First-principles data

Formula  Space group  Method  Result  experiment
Rb4KReO6  C2/m, No. 12  DFT (r2SCAN)  mean Rb Bader volume 24.7 Å^3; mean K Bader volume 20.5 Å^3; mean Re Bader volume 8.9 Å^3; mean O Bader volume 15.5 Å^3  -
Sr3Rh4Sn4  I-43m, No. 217  DFT (r2SCAN)  mean Sr Bader volume 20.4 Å^3; mean Rh Bader volume 23.1 Å^3; mean Sn Bader volume 28.3 Å^3  -
Mn3Co  I4/mmm, No. 139  DFT (r2SCAN)  local magnetic moment on Co 1.60 μB  -
GdInPo2  R-3m  r2SCAN+rVV10  energy separation to the next valence band of the same spin 1.24 eV  -
YRhTeO6  P-31c, No. 163  r2SCAN shifted to the HSE06 gap  direct absorption edge (α = 1 μm⁻¹) 4.23 eV; calculated optical absorption onset relative to E_g 0.15 eV; direct absorption edge (α = 10 μm⁻¹) 4.47 eV; absorption coefficient at 589 nm from direct transitions 0.00 per μm; η_max of an ideal 0.5 μm thick solar cell (direct transitions only) 0.0 %  -
tetragonal magnesium cobalt hydride  -  hybrid DFT (HSE06)  calculated band gap 1.3 eV  band gap 2.0 eV (empty Mg p-states to valence band edge, X-ray absorption and emission)
ZrTi2Te4  C2/m, No. 12  hybrid DFT (HSE06)  largest absolute integrated magnetization in any Ti atomic sphere 0.88 μB; largest absolute integrated magnetization in any Zr atomic sphere 0.33 μB  -
Sr2Ag6P5  I4/mmm, No. 139  DFT (r2SCAN)  formation energy -0.4 eV/atom  -